Computed values

We ran RPBE//r2SCAN+rVV10 on the reaction PH2C(CH3)3(g) → PHC(CH3)3* + H* (dissociative adsorption; PHC(CH3)3 goes to the In atom and H to the P atom) at two top atoms that face each other across a trough (bare In and bare P) on clean (110)-oriented InP surface (lateral cell size 1.47 nm²) (remark: not checked against measurements) and found that its E_ads before reaction (negative = bound) is -0.29 eV and its reaction energy ΔE (separated reactants → product) is 0.21 eV.
We ran RPBE//r2SCAN+rVV10 on the ligand transfer F* + AlH(CH3)2 → H* + AlF(CH3)2, which hands H to a top Ga atom (originally bonded to 5 F) on GaF₃(01-12) (5-fold-coordinated site) (A = 2.01 nm² per surface cell) (remark: r2SCAN+rVV10 missed its lab check on barriers; a barrierless path may exist; a higher saddle may lie on the way; a lower path may exist; the saddle covers only a later part of the step; the saddle covers only part of the step; the saddle may be that of another motion) and found that its reverse barrier height referenced to the adsorbed products is 0.19 eV.
When a 4-atom Nb cluster on bare rutile TiO2(110) (lowest form found, unreacted with the surface) is calculated with HSE06+D3(BJ)//r2SCAN+rVV10 (remark: the same calculation in r2SCAN+rVV10 missed its lab check; rests on an intact structure that is metastable against reacting with the surface; the program warned about an electronic state; depends on the slab's thickness), the energy released per atom when isolated adatoms aggregate into the cluster (positive if exothermic) is 1.31 eV, the energy released per atom on forming the adsorbed cluster from free gas-phase atoms (positive if exothermic) is 5.49 eV and the ΔE of fission into supported clusters of size 2 and 2 is 2.45 eV.
When an O atom (bonded to 3 Ga; 3.44 Å from the defect) at an O vacancy (charge 0; the missing O was bonded to 3 Ga; nearest metals Ga at 1.6 Å, Ga at 1.8 Å, Ga at 2.1 Å, Ga at 3.1 Å and Ga at 3.3 Å) in a-Ga₂O₃ is calculated with HSE06 on r2SCAN geometries (remark: such values missed their lab check; a learned potential made the glass), the NQCC C_Q for ¹⁷O is 6.44 MHz.
When the point defect Feᵢ in zirconium oxide [Pca2₁, no. 29] is calculated with r2SCAN meta-GGA, the iron Bader net charge at a total defect charge of +5 is 1.89 e, the iron Bader net charge at a total defect charge of +4 is 1.70 e, the iron Bader net charge at a total defect charge of +3 is 1.47 e, the iron Bader net charge at a total defect charge of +1 is 0.95 e, the iron Bader net charge at a total defect charge of -1 is 0.40 e and the iron Bader net charge at a total defect charge of -2 is 0.08 e.
We ran r2SCAN meta-GGA on an extra Cl atom in amorphous Ti42C17N41 (mean over cells, without zero-point energy) (remark: not checked against measurements; the glass itself settled at a saddle, which makes this unsure; a site's energy may be too low, if the glass itself settled; a most stable site has a host atom moved to another place, and a lower one may have been missed; an unconverged hop may be higher; leaves out a cell with no converged saddle; for H in metallic glasses such barriers are mostly above the measured ones; a learned potential made the glass) and found that its activation energy for diffusion is 4.63 eV.
When an O atom (bonded to 3 Ga at 1.86 to 1.92 Å) in amorphous Ga-Zn oxide (Ga:Zn = 1:5) (defect-free, quenched sample 3) is calculated with r2SCAN meta-GGA (remark: such values missed their lab check; a learned potential made the glass), the NQCC C_Q for ¹⁷O is 6.20 MHz and the EFG asymmetry parameter η is 0.17.
We ran LAK on r2SCAN geometries on an O atom (neighbours In at 2.10 Å (which has 5 O), In at 2.13 Å (4 O), In at 2.19 Å (6 O), In at 2.27 Å (7 O); 2.68 Å from the defect) at an O vacancy holding one H (charge +1; as H on metal; the missing O was bonded to 4 In; nearest metals In at 1.9 Å, In at 2.3 Å, In at 2.6 Å, In at 2.8 Å and In at 3.3 Å) in amorphous oxide of In and Ga in the atomic ratio 3:1 (remark: such values missed their lab check; a learned potential made the glass) and found that its NQCC C_Q for ¹⁷O is 0.87 MHz and its EFG asymmetry parameter η is 0.79.
We ran collision-limit rate theory on r2SCAN-D4//ωB97X-D3(BJ) on the gas-phase reaction Zr(NH₂)F₃ + NH₃ → Zr(NH₂)₂F₂ + HF (remark: the same calculation in ωB97M-V missed its lab check on rates; no saddle was found, and the real rate may be far lower) and found that its common logarithm of an upper bound on the second-order rate coefficient in cm³ molecule⁻¹ s⁻¹ at 100 °C in the infinite-pressure limit is -26.1, its common logarithm of an upper bound on the second-order rate coefficient in cm³ molecule⁻¹ s⁻¹ at 200 °C in the infinite-pressure limit is -22.5, its common logarithm of an upper bound on the second-order rate coefficient in cm³ molecule⁻¹ s⁻¹ at 300 °C in the infinite-pressure limit is -20.1 and its common logarithm of an upper bound on the second-order rate coefficient in cm³ molecule⁻¹ s⁻¹ at 400 °C in the infinite-pressure limit is -18.4.
When O-deficient site (V_O) with 2 F added, close to the a-La₂O₃/a-HfO₂ interface (0.5 Å deep in a-HfO₂, measured from interface 1) is calculated with HSE06 hybrid DFT (remark: one site in one model; its depth differs with its charge; this method missed its lab check), the a_iso (17O, atom with the most spin, q = +3) is -42.1 MHz.
When the band of the rock of CH3 bonded to Si (the highest in wavenumber of 3 such; 3 modes per cell) at the reacting site after the step SiMe3(NMe2) → SiMe3* + NMe2* on bare Cu(111) surface (A_cell = 0.9 nm²) is calculated with r2SCAN+rVV10 (remark: not checked against measurements; the product may have lower forms), the infrared intensity per cell for polarization perpendicular to the surface is 41 km/mol.
We ran DFT (PBEsol) on the solute Ru on the (111) surface of Ir [Fm-3m] (unreconstructed, with the B step (close-packed, with a triangular microfacet), on the vicinal (332) surface with terraces 12.5 Å wide, one Ru per 8.1 Å of step, with Ru attached to the step as an adatom) (remark: converged only to about 0.04 eV) and found that its WF shift vs. the pristine surface is -0.20 eV.
When a Ti atom (in I2Ti; bonded to 2 I, and to 3 Si and 3 Ni of the surface) of reacted TiI4 (split into I2Ti (on Ni and Si), I (on Si) and I (on Ni)) on bare NiSi(010), in the setting Pnma, whose b is the shortest axis (coverage 0.89 per nm²) is calculated with RPBE ΔSCF on r2SCAN+rVV10 geometries (remark: its lab check passed, but had no case like this; the thin slab distorts; the surface is metastable, as it has a lower form; its calibration, in a metal, may not carry over; other products may be lower; less sure for a transition metal in a compound), the EB(Ti 2p3/2) (EF = 0, calibrated to one experimental line) is 454.17 eV.
When an unsaturated bond on a Si atom bonded to three other Si atoms, close to the interface of Al₂O₃ on Si(001) (0.9 Å into the Si from interface 1, the upper (001) face of Si against Al2O3, total charge -1, reaction: Si-H + H in a bond of the channel → bare Si + H2) is calculated with HSE06 hybrid DFT (remark: one path at one site in one model; the atom ends bonded to another, not bare; the bonds that change differ from those named; the products have a lower arrangement; this method missed its lab check), the energy of the final state relative to the neutral dangling bond alone, H2 in the gas and an electron at the conduction edge of Si is 0.11 eV.
We ran r2SCAN meta-GGA on the (F_C–Ge_Si) defect complex in 4H-carborundum (4H polytype, charge -1, C1 symmetry, atom: the defect's F, with 1 Si as neighbours) and found that its highest single-atom vibrational wavenumber with all other atoms frozen is 591 1/cm, its ν̃_E (intermediate-stiffness axis, all other atoms fixed) is 322 1/cm and its single-atom vibrational frequency in the softest direction with all other atoms frozen is 189 1/cm.
When the etch step (*Ge)(*GeH)(*Si)Si(OH) + HF(g) + HF(g) → (*Ge)(*GeH)(*Si)SiF + HF(g) + H2O(g) (HF replacing OH, with a second HF as the proton's relay) on OH/H-terminated Si₀.₅Ge₀.₅(100) (OH on dimer Si, H on dimer Ge, on alternate sides of the row) (initial first coordination shell of one Si: O, Si, Ge and Ge at 1.66, 2.37, 2.39 and 2.46 Å respectively, in-plane cell area 1.22 nm²) is calculated with RPBE//r2SCAN+rVV10 (remark: not checked against measurements; one random arrangement of the alloy), the pre-reaction coadsorption energy of both molecules, negative when bound is -0.49 eV, the energy change of reaction, separated reactants to products after desorption is -0.45 eV, the reaction energy from the separated reactants to the adsorbed products, before desorption is -0.65 eV and the desorption energy (E_des) of both product molecules is 0.20 eV.
We ran r2SCAN meta-GGA on Mo5Si3 [I4/mcm] (W5Si3-type structure, in tension along [110], other stresses relaxed) (remark: past the first instability in r2SCAN) and found that its d(Mo–Si) of the most stretched bond at tensile strain ε = 12.5% is 2.755 angstrom, its d(Mo–Si) of the most stretched bond at tensile strain ε = 15% is 2.812 angstrom, its d(Mo–Si) of the most stretched bond at tensile strain ε = 17.5% is 2.902 angstrom, its d(Mo–Si) of the most stretched bond at tensile strain ε = 20% is 2.996 angstrom and its d(Mo–Si) of the most stretched bond at tensile strain ε = 22.5% is 3.140 angstrom.
We ran r2SCAN meta-GGA on an In atom (with a share of the trapped electrons; neighbours O at 2.10, 2.14 and 2.15 Å; nearest metal Zn at 2.64 Å; 2.72 Å from the defect) at interstitial H (charge -1; as a hydroxyl; nearest metals Zn at 2.2 Å, Zn at 2.4 Å, Zn at 2.5 Å, In at 2.7 Å and In at 2.7 Å) in amorphous In-Zn oxide (In:Zn = 1:2) (remark: not checked against measurements; a learned potential made the glass; metals trap two of the electrons, and in HSE06 such forms are almost never as stable as charge +1; includes a lasting rearrangement of the glass; without the cell's charged background, about 0.2 eV higher per unit of positive charge; with the core hole its sign may differ) and found that its initial-state ΔBE(In 1s) vs. the In mean in the defect-free film is 0.53 eV and its In 1s binding energy shift without final-state effects, relative to the same atom in the absence of the defect is 0.25 eV.
When the decomposition of SiH₃CH₃* to SiH₂CH₃* + H* over silicon-terminated TaSi₂(10-12) with preadsorbed fluorine (15.7 atoms/nm²) (lateral cell area: 1.53 nm²) is calculated with harmonic transition-state theory on optB88-vdW//rev-vdW-DF2 (remark: the same calculation in rev-vdW-DF2 missed its lab check on clean surfaces' barriers; the layer has a lower arrangement that the search missed; the surface itself rearranges; counts from the reactant's rearranged layer; the search may have missed a lower arrangement of the layer; may include a further rebuilding of the surface; any barrier to entering the layer is left out), the log10 of the reactive sticking probability at 300 °C, assuming no blocking by the layer is -5.9.
We ran DFT (PBEsol) on wurtzite AlN co-doped with Ga (8.33% of cation sites) and La (8.33% of cation sites) (stress-free, one Al₄₀Ga₄La₄N₄₈ SQS, most favourable unconstrained ferroelectric reversal path identified in a cell of 48 f.u.) (remark: not checked against measurements) and found that its polarization switching barrier is 65.9 meV per formula unit.
When an ordered monolayer of the carboxylic acid C7H6O2 (R-COOH → RCOO* + H*, R = phenyl, H* on a surface anion) on pristine α-Al₂O₃(1-102) (coverage 4.11 molecules nm⁻², 2 per surface cell) is calculated with rev-vdW-DF2 (remark: not checked against measurements), the grafting energy per molecule from the vapour onto the ungrafted surface (favourable when negative) is -3.28 eV and the area-normalized reaction energy with respect to the uncoated substrate and the vapor (negative values favorable) is -13.5 eV/nm².
When the (C_O–Cuᵢ) defect complex in monoclinic hafnium dioxide [P2₁/c, no. 14] (charge 0, spin 1/2, on the O site with 4 Hf at a mean 2.20 Å, about C1 symmetry, nucleus: O with 1 Cu at 1.98 Å and 3 Hf at 2.11 to 2.20 Å, 3.04 Å from the atom with the most spin) is calculated with HSE06 hybrid DFT, the integrated p spin density inside the atomic PAW sphere is 0.017 electrons.
When the mean spectrum of 8 random O atoms in amorphous indium gallium zinc oxide with an atomic ratio of In:Ga:Zn = 2:1:3 (pristine structure from quench run 1, 1 eV line broadening, absolute energy scale set by the measured peak of ZnO) is calculated with r2SCAN with a full core hole (remark: such values missed their lab check; a learned potential made the glass), the rising-edge energy at 0.25 Mb in the O K-edge absorption spectrum is 532.02 eV, the O K-edge absorption centroid position in the 528–548 eV window is 538.47 eV, the O K-edge XANES peak energy (peak 1 of 2) is 534.2 eV and the O K-edge absorption peak energy (2nd of 2 peaks) is 538.7 eV.
We ran harmonic transition-state theory on rev-vdW-DF2 on the reaction Al(C2H5)2(acac)* → Al(C2H5)(acac)* + C2H5* on Al/Ru-terminated RuAl(110) (acac: acetylacetonate) (remark: this method missed its lab check on barriers) and found that its log10 of the forward rate constant in s⁻¹ at 200 °C is 12.2, its log10 of the forward rate constant in s⁻¹ at 300 °C is 12.3, its log10 of the forward rate constant in s⁻¹ at 400 °C is 12.3, its log10 of the reverse rate constant in s⁻¹ at 300 °C, per site at unit coverages is 9.1 and its common logarithm of the reaction probability per molecule striking the surface from the gas at 300 °C is 0.0.